DFT results

Q: What does RPBE give for DB_Si (Ge2O back-bond configuration) near the Si0.75Ge0.25(001)/SiO2/HfO2 interface (Si0.75Ge0.25 at the in-plane lattice constant of Si) (0.4 Å into the Si0.75Ge0.25 from interface 4, the lower (001) face of Si0.75Ge0.25 against SiO2, total charge 0, reaction: Si-H + HF → Si-F + H2) (remark: one path at one site in one model; the products have a lower arrangement; not checked against measurements)?
A: The final-state energy relative to the isolated neutral passivated site and gas-phase HF is -0.86 eV.